Task: estimate the r²SCAN and r²SCAN+rVV10 result for tetragonal ZnCd3Te4 (I-42m, No. 121).
Answer: no 2.760 and nc 2.750

Task: estimate the r²SCAN+rVV10 result for orthorhombic MgCaSrAsP (Cmc21, No. 36) (T/K = 300).
Answer: third- to second-order force ratio F3/F2 in percent at classical thermal displacements 18, percentage contribution of four-phonon processes to the scattering of heat-carrying phonons 4 and percentage of κ_lat carried by phonon coherences 4

Q: What does r2SCAN give for NaSr3Be3(BO3)3F4 (R3m) (at 300 K)?
A: The lattice thermal conductivity is 1.5 W/m·K, the phonon thermal conductivity of the isotopically pure crystal is 1.6 W/m·K, the κph with boundary scattering for 100 nm grains is 1.4 W/m·K, the lattice component of thermal diffusivity is 0.65 mm²/s, the ρc_v is 2.36 MJ/(m³ K) and the anharmonic linewidth/frequency (heat-capacity-weighted, %) is 4.0.

Q: What does r²SCAN+rVV10 give for AlAsO3 (R-3) (at 600 K)?
A: The lattice thermal conductivity is 15 W/m·K, the phonon thermal conductivity of the isotopically pure crystal is 15 W/m·K, the κph with boundary scattering for 100 nm grains is 8.9 W/m·K, the lattice component of thermal diffusivity is 5.0 mm²/s, the ρc_v is 3.02 MJ/(m³ K) and the anharmonic linewidth/frequency (heat-capacity-weighted, %) is 2.2.

Q: What does r2SCAN give for hexagonal LaSeF (P-6m2, No. 187)?
A: The no is 2.376 and the nc is 2.475.

Q: What does r2SCAN give for Sr3Al3Ge2SbO14 (P321) (at 600 K)?
A: The lattice thermal conductivity (κl) along [100] is 1.4 W/m·K, the κ_lat (b axis) is 1.4 W/m·K and the phonon thermal conductivity parallel to c is 1.8 W/m·K.

Q: What does r²SCAN+SOC give for free carriers (electrons) in monoclinic Al3AsTe3 (Cm, No. 8) (remark: The undoped crystal's own electrons and holes change the coefficient by 10 μV/K or more up to 10¹⁸ per cm³ at 900 K, and the second set's often at heavier doping and lower temperature too. Those values hang on the gap, and on giving electrons and holes the same relaxation time. r2SCAN usually makes a gap too narrow. HSE06 gives these bands a gap of 1.13 eV)?
A: The Seebeck coefficient at 900 K and a carrier concentration of 1e+18 cm⁻³ is -411 μV/K, the Seebeck coefficient at 900 K and a carrier concentration of 1e+19 cm⁻³ is -438 μV/K, the Seebeck coefficient at 900 K and a carrier concentration of 1e+20 cm⁻³ is -254 μV/K and the Seebeck coefficient at 900 K and a carrier concentration of 1e+21 cm⁻³ is -110 μV/K.

Task: estimate the r2SCAN result for ZnBeTe2 (Pna21).
Answer: refractive index na (E ∥ a) 2.680, refractive index nb (E ∥ b) 2.701 and nc 2.727